Computed values

When monoclinic LiIn2NpCl6 (space group C2/m, No. 12) is calculated with r2SCAN+rVV10 shifted to the HSE06 gap, the refractive index n along [010] at λ = 589 nm is 1.99, the refractive index at 589 nm in a direction 12° from the a axis is 1.99 and the refractive index at 589 nm at 47° to the c axis is 2.04.

We ran DFT (r2SCAN) on orthorhombic BiSc6Se4 (space group Cmcm, No. 63) and found that its ω_p is 2.13 eV, its Fermi velocity v_F (rms) is 2.32 ×10⁵ m/s, its ρ_0 × λ is 27.1 ×10⁻¹⁶ Ω m², its ħω_p,min is 1.90 eV, its max. plasma freq. is 2.25 eV and its product of resistivity and electron mean free path along the most favourable axis is 23.3 ×10⁻¹⁶ Ω m².

When hexagonal Gd3Pt5 (space group P-62m, No. 189) is calculated with DFT (r2SCAN), the E_form is -1.21 eV atom⁻¹.

When CaMg2NpO6 (space group R3) is calculated with hybrid DFT (HSE06), the calculated bandgap energy is 4.11 eV.

We ran DFT (r2SCAN) on ThTl3 (space group Pm-3m) and found that its unscreened Drude plasma frequency ħω_p is 6.47 eV, its lowest plasmon excitation energy is 11.10 eV, its plasmonic figure of merit −ε′/ε″ at 633 nm is 0.87, its total solar absorptance of an opaque surface is 29 %, its fraction of daylight transmitted by a 10-nm-thick film is 27 % and its mean imaginary dielectric constant ε₂ due to interband transitions at wavelengths of 800 to 2500 nm is 39.

We ran r2SCAN+rVV10 on monoclinic Rb2TbBiSe4 (space group P2/m, No. 10) (remark: 4f levels left out) and found that its energy above the ground-state hull is 0.0 meV/atom and its calculated density is 5.73 g/cc.

We ran DFT (r2SCAN) on rhombohedral Sc2SbSe (space group R-3m, No. 166) and found that its λ_dip (reflectance) is 600 nm and its R_min at the reflectivity dip is 32 %.

When triclinic silver neptunyl(V) selenite (space group P-1, No. 2) is calculated with DFT (r2SCAN), the Pugh ratio (K/G) is 2.35, the longitudinal acoustic velocity is 3.68 km s⁻¹, the shear sound velocity is 1.92 km s⁻¹, the mean sound speed is 2.15 km s⁻¹, the Debye temperature is 260 K and the minimum lattice contribution to the thermal conductivity is 0.69 W m⁻¹ K⁻¹.